PBEsol gives RbAsS2 in Cc ((010) biaxial strain, ε = -1%) a calculated band gap of 1.9 eV.
HSE06 gives RuCu in Amm2 a calculated band gap of 0.0 eV.